Simulation summary

r²SCAN+D3(BJ) predicts that the (110) surface of CsAgS₃ (cesium silver sulfide) in C2/c (film thickness 10.3 Å) (remark: doubtful: a label or description may not fit the structure that was computed) has an E_surf of 0.31 J/m².
DFT-PBEsol gives the Sr-Ca-Zn-Sn compound SrCaZn₂Sn₂ in P3m1 an average DOS within approximately ±0.2 eV of the Fermi level of 0.137 states/eV per atom, a G_VRH of 33.53 GPa, an isotropic Young's modulus in the Voigt–Reuss–Hill (VRH) scheme of 80.48 GPa, a second-order elastic constant C11 of 109.6 GPa, a second-order elastic constant C12 of 33.35 GPa and a second-order elastic constant C13 of 30.75 GPa.
DFT-HSE06 predicts that Al substituting for Si (site 4 of 5) in SnSi9 in Cm (1 in 45) has a computed maximum gap around the Fermi energy of 0.425 eV and a computed occupied-unoccupied gap of 0.000 eV.
In the lab, undoped Si3N4 (amorphous) shows a band gap of 5.0 eV (298 K). mBJ predicts that a Zn-for-Si substitution in β-Si₃N₄ (1/12 substitution) has a computed maximum gap around the Fermi energy of 3.806 eV and a computed occupied-unoccupied gap of 0.062 eV.
HSE12s gives a film with its surfaces parallel to the (010) planes of W-Ag compound W₅Ag (slab thickness ca. 14 Å, Miller indices {100} in the underlying cubic lattice, Ta substitution at the outermost W positions) an average DOS within approximately ±0.2 eV of the Fermi level of 0.820 states/eV per atom.
DFT-r2SCAN gives the (001) surface of Sc6AlN7 in C2/m (13.8 Å film) a computed lowest direct bandgap of 1.056 eV.
WC gives a Pb-for-Si substitution in SrSi2-type BaSi₂ (1/32 substitution) a computed occupied-unoccupied gap of 0.087 eV.
HSE12 gives a Cs-for-Ba substitution in Ruddlesden-Popper ZrBa₂O₄ in I4/mmm (1/10 substitution) a computed maximum gap around the Fermi energy of 4.255 eV, a computed occupied-unoccupied gap of 0.687 eV and a maximum local spin moment of 0.579 μ_B.